Computed values

compound & space group & system & theory & result \\
\hline
rhombohedral NiFe & R$\bar{3}$m & - & DFT-PBEsol & formation energy 0.03 eV atom⁻¹ \\
CdZnO2 & P3m1 & (11-20) surface, 6.9 Å film & RPBE & valence band maximum below the vacuum level 5.65 eV \\